Computed values

At the PBEsol level, Ca₂Mg₃Ag (R-3m) shows a B_0 of 37 GPa.